Computed values

## LiTl3Cr2Cl9 (P-3m1)
r²SCAN+U results
formation energy: -1.40 eV/atom

## C$_{12}$H$_{12}$N$_2$O$_7$ (P2$_1$2$_1$2)
r²SCAN+rVV10 results
formation energy: -0.51 eV/atom

## TaFe$_5$Pt$_6$ (Cmmm)
DFT (r2SCAN) results
formation energy: -0.43 eV/atom

## platinum ditelluride (PtTe$_2$) (Cmcm)
r²SCAN+rVV10 results
formation energy: -0.36 eV/atom
experiment: PtTe2 (P-3m1): formation enthalpy = -14 kcal/mol (298 K)

## Sc2Cu6Zn (P-3m1)
DFT (r2SCAN) results
formation energy: -0.17 eV/atom

## Ti8FeAu3 (P4/mmm)
DFT (r2SCAN) results
formation energy: -0.30 eV/atom

## C$_{22}$H$_8$F$_{14}$N$_2$O$_4$ (P$\bar{1}$)
r²SCAN+rVV10 results
formation energy: -0.82 eV/atom

## TaMn$_2$Al$_5$ (I4/mmm)
DFT (r2SCAN) results
formation energy: -0.31 eV/atom

## Cs$_2$NaAcI$_6$ (Fm$\bar{3}$m)
r²SCAN+rVV10 results
formation energy: -1.71 eV/atom

## ZrPoO (P4/nmm)
r²SCAN+rVV10 results
formation energy: -2.25 eV/atom

## MgZr2Pd3 (P-3m1)
DFT (r2SCAN) results
formation energy: -0.65 eV/atom

## PtAu$_2$F$_8$ (P$\bar{1}$)
r²SCAN+rVV10 results
formation energy: -1.20 eV/atom